Computed values

r2SCAN+rVV10 on rescaled r2SCAN geometries run on molybdenum silicide Mo₃Si (space group Pm3̄n, no. 223), Br bound to the Mo vacancy, Br adjacent to 6 Mo and 3 Si (remark: not checked against measurements; the small cell strains the interstitial, raising its energy) finished: binding energy of interstitial bromine to the vacancy excluding ZPE (positive for attraction) = 7.45 eV, vacancy trap binding energy for the bromine interstitial (attraction positive, r2SCAN ZPVE included) = 7.47 eV